Calculated properties

With PBEsol, we obtain for a neutral Ir vacancy in IrPtCuAl in F-43m (32-atom cell) a DOS within ~0.4 eV of EF of 0.425 states/eV per atom.
With HSE06, we obtain for Rh₂Al₃ in P3̄m1 a DOS within ~0.4 eV of EF of 0.425 states/eV per atom.
With TASK, we obtain for substitutional La on the Y site (La_Y) in Y₂FePt₃Si₄ in C222 (site fraction 1/6) a DOS within ~0.4 eV of EF of 0.353 states/eV per atom.
With PBEsol, we obtain for Ag₂ZnAsS₄ in I4̄ a DOS within ~0.4 eV of EF of 0.303 states/eV per atom.
With SOGGA, we obtain for substitutional Ag on the In site (Ag_In) in WIr₂In in P4/mmm (site fraction 1/8) a DOS within ~0.4 eV of EF of 0.480 states/eV per atom.
Calculations on Ti₅V₃Cr₁₆ in P4̄3m with r²SCAN yield a DOS within ~0.4 eV of EF of 0.666 states/eV per atom and a mixing energy relative to TiCr₂ and VCr₂ in the Fd3̄m structure of -13.26 meV atom⁻¹.
With r²SCAN+rVV10, we obtain for MnCo₂Sn in P4/mmm a DOS within ~0.4 eV of EF of 0.726 states/eV per atom, a spin polarization P close to the Fermi level of -10.56 % and a maximum local spin moment of 3.482 μB. In experiments on MnCo2Sn (L2_1, Fm-3m), the ordered moment is 3.6 μB (for Mn).
Calculations on Lu₂Pt in Pnma with HSEsol yield a DOS within ~0.4 eV of EF of 0.692 states/eV per atom.
Calculations on L12 Ni₃Sn in Pm3̄m with AM05 yield a DOS within ~0.4 eV of EF of 0.880 states/eV per atom.
With EV93, we obtain for ScZr₄Se₈ in R3̄m a DOS within ~0.4 eV of EF of 0.434 states/eV per atom.
Calculations on substitutional Al on the Ga site (Al_Ga) (14-fold site) in Rh₂NiGa₃ in P4/mmm (site fraction 1/12) with vdW-DF2 yield a DOS within ~0.4 eV of EF of 0.457 states/eV per atom.
Calculations on HfIr₃B₄ in P3̄ with v2-sregTM yield a DOS within ~0.4 eV of EF of 0.255 states/eV per atom.